First-principles data

Calculations on the (010) surface of iron diantimonide (Pnnm, No. 58) (d$_{slab}$ = 16.1 Å) with DFT (PBEsol) (remark: doubtful) yield a surface formation energy of 1.28 J/m².
Calculations on the (11$\bar{2}$0) surface of CaPtAs (P$\bar{6}$m2, No. 187) (d$_{slab}$ = 8.4 Å) with HSE06 hybrid DFT (remark: doubtful: it includes the strain energy of another functional's geometry) yield a surface formation energy of 1.06 J/m².
With HSEsol, we obtain for the (001) surface of CoCu2 (P2/m) (18.5 Å film) (remark: doubtful: it includes the strain energy of another functional's geometry) a surface formation energy of 1.91 J/m².
Calculations on the (100) surface of SrPdSi$_3$ (I4mm, No. 107) (d$_{slab}$ = 6.4 Å) with optPBE-vdW (remark: doubtful: it includes the strain energy of another functional's geometry) yield a surface formation energy of 0.92 J/m².
Calculations on the (010) surface of Ga$_4$AlP$_4$Sb (Cm, No. 8) (d$_{slab}$ = 5.9 Å) with HSE06 hybrid DFT yield a surface formation energy of 0.81 J/m².
With PBEsol+U, we obtain for the (110) surface of Ag$_2$Cu$_3$F$_8$ (C2/m, No. 12) (d$_{slab}$ = 10.2 Å) (remark: doubtful: it includes the strain energy of another functional's geometry) a surface formation energy of 0.00 J/m².
Calculations on the (100) surface of TiPd$_7$ (I4/mmm, No. 139) (d$_{slab}$ = 9.7 Å) with PET-OMAD-S (machine-learned potential) yield a surface formation energy of 1.90 J/m².
With r2SCAN meta-GGA, we obtain for the (10$\bar{1}$0) surface of KSrBi (P6$_3$/mmc, No. 194) (d$_{slab}$ = 5.1 Å) a surface formation energy of 0.80 J/m².
Calculations on the (010) surface of ZnTe (Pmmn) (6.6 Å film) with r2SCAN meta-GGA yield a surface formation energy of 0.18 J/m². Experimentally, ZnTe (F-43m) has a surface energy of 0.56 J/m² ((110) face, fracture energy, fracture experiments).
With HISS, we obtain for the (100) surface of SrAg$_2$Te$_2$ (I4/mmm, No. 139) (d$_{slab}$ = 8.4 Å) (remark: doubtful: it includes the strain energy of another functional's geometry) a surface formation energy of 0.54 J/m².
With r2SCAN meta-GGA, we obtain for the (100) surface of MoIr$_4$Cu$_3$Al$_4$ (C2, No. 5) (d$_{slab}$ = 4.1 Å) a surface formation energy of 2.38 J/m².
With TM, we obtain for the (001) surface of TiPdAu2 (Pmmn) (9.9 Å film) (remark: doubtful: it includes the strain energy of another functional's geometry) a surface formation energy of 1.75 J/m².
With r²SCAN+D4, we obtain for the (010) surface of Cd$_5$STe$_4$ (Cm, No. 8) (d$_{slab}$ = 4.5 Å) (remark: doubtful: it includes the strain energy of another functional's geometry) a surface formation energy of 0.31 J/m².
Calculations on the (010) surface of LaFe$_2$C$_2$ (Fddd, No. 70) (d$_{slab}$ = 4.3 Å) with PET-OMat-S (machine-learned potential) yield a surface formation energy of 1.01 J/m².
With PET-OMAD-S (machine-learned potential), we obtain for the (100) surface of YPd$_2$Au$_8$ (C2/m, No. 12) (d$_{slab}$ = 21.6 Å) a surface formation energy of 1.32 J/m².
Calculations on the (100) surface of InAlS$_2$ (I4/mcm, No. 140) (d$_{slab}$ = 3.9 Å) with r2SCAN meta-GGA yield a surface formation energy of 0.31 J/m².
Calculations on the (11-20) surface of Pt4Cu3Al3 (P3m1) (8.3 Å film) with DFT (PBEsol) yield a surface formation energy of 1.53 J/m².
With DFT (PBEsol), we obtain for the (11-20) surface of IrRhCoNi (R3m) (3.9 Å film) a surface formation energy of 2.85 J/m².
Calculations on the (100) surface of AgVF$_6$ (C2/m, No. 12) (d$_{slab}$ = 7.8 Å) with DFT (PBEsol) yield a surface formation energy of 0.08 J/m².
With HSE06 hybrid DFT, we obtain for the (110) surface of W3Cr2 (P4/mmm) (4.3 Å film) (remark: doubtful: it includes the strain energy of another functional's geometry) a surface formation energy of 3.62 J/m².
Calculations on the (110) surface of YSc$_8$ (I4/mmm, No. 139) (d$_{slab}$ = 20.7 Å) with r2SCAN meta-GGA yield a surface formation energy of 1.23 J/m².
With MEAM (force field), we obtain for the (11$\bar{2}$0) surface of PtCu$_2$ (P$\bar{3}$m1, No. 164) (d$_{slab}$ = 5.3 Å) a surface formation energy of 1.74 J/m².
Calculations on the (11$\bar{2}$0) surface of SrMg$_2$Cu$_2$Sn$_2$ (R$\bar{3}$m, No. 166) (d$_{slab}$ = 11.2 Å) with HSE06 hybrid DFT (remark: doubtful: it includes the strain energy of another functional's geometry) yield a surface formation energy of 0.83 J/m².
Calculations on the (10-11) surface of Pd2CuIn4 (R-3m) (10.9 Å film) with vdW-DF3-opt2 (remark: doubtful: it includes the strain energy of another functional's geometry) yield a surface formation energy of 0.85 J/m².
With AM05, we obtain for the (110) surface of CuInSn$_2$ (P4/mmm, No. 123) (d$_{slab}$ = 4.5 Å) a surface formation energy of 0.55 J/m².
With LAK, we obtain for the (110) surface of zinc-blende BePo (F-43m) (8.2 Å film) (remark: doubtful: it includes the strain energy of another functional's geometry) a surface formation energy of 0.34 J/m².
Calculations on the (11$\bar{2}$0) surface of MgY$_2$CoO$_6$ (R$\bar{3}$, No. 148) (d$_{slab}$ = 8.1 Å) with r2SCAN meta-GGA (remark: doubtful: the reference from which the result counts may be unsound) yield a surface formation energy of 1.18 J/m².
Calculations on the (100) surface of Li$_2$PbGeSe$_4$ (I$\bar{4}$2m, No. 121) (d$_{slab}$ = 6.8 Å) with HSE06 hybrid DFT yield a surface formation energy of 0.27 J/m².
Calculations on the (110) surface of MnCoCdSi (P4mm, No. 99) (d$_{slab}$ = 5.8 Å) with DFT-LDA (remark: doubtful: it includes the strain energy of another functional's geometry) yield a surface formation energy of 1.93 J/m².
With OFR2, we obtain for the (010) surface of YSc$_2$CuAl$_3$Ge$_2$ (Amm2, No. 38) (d$_{slab}$ = 17.7 Å) (remark: doubtful: it includes the strain energy of another functional's geometry) a surface formation energy of 1.24 J/m².
Calculations on the (100) surface of SrCa$_2$Zn$_2$ (Cmmm, No. 65) (d$_{slab}$ = 6.6 Å) with rev-vdW-DF2 yield a surface formation energy of 0.65 J/m².
Calculations on the (10$\bar{1}$0) surface of LaRhIn (P$\bar{6}$2m, No. 189) (d$_{slab}$ = 19.6 Å) with r²SCAN+D3(BJ) yield a surface formation energy of 1.31 J/m².